{"formula": "WY6O12", "sg": "R-3, rhombohedral", "xc": "HSE06", "theoretical band gap Eg [eV]": 4.56}
{"formula": "spurrite Ca5Si2O11C", "xc": "HSE06", "theoretical band gap Eg [eV]": 6.39}
{"formula": "ZnRu4Ti3", "sg": "R-3m, rhombohedral", "xc": "r2SCAN", "theoretical band gap Eg [eV]": 0.00}
{"formula": "Fe3Rh12Pt", "sg": "P4/mmm", "xc": "r2SCAN", "theoretical band gap Eg [eV]": 0.00}
{"formula": "CoKRbO3", "sg": "P21/m, monoclinic", "xc": "HSE06", "theoretical band gap Eg [eV]": 2.27}
{"formula": "potassium hexachloromanganate(II) (K4MnCl6)", "sg": "Im-3m, cubic", "xc": "HSE06", "theoretical band gap Eg [eV]": 4.90}
{"formula": "Ce2SrS4", "sg": "I-42d, tetragonal", "xc": "HSE06", "theoretical band gap Eg [eV]": 3.13}
{"formula": "Ga2BaO3S", "sg": "Imm2, orthorhombic", "xc": "GW (G0W0 from r²SCAN)", "theoretical band gap Eg [eV]": 5.16}
{"formula": "CoRb2F4", "sg": "I4/mmm, tetragonal", "xc": "HSE06", "theoretical band gap Eg [eV]": 5.08}
{"formula": "Co2AsTe2", "sg": "P63/mmc, hexagonal", "xc": "HSE06", "theoretical band gap Eg [eV]": 0.00}
{"formula": "Au2NbTi3C2", "sg": "P3m1, trigonal", "xc": "r2SCAN", "theoretical band gap Eg [eV]": 0.00}
{"formula": "U2PaTl3Te6", "sg": "C2/m, monoclinic", "xc": "HSE06", "theoretical band gap Eg [eV]": 0.00}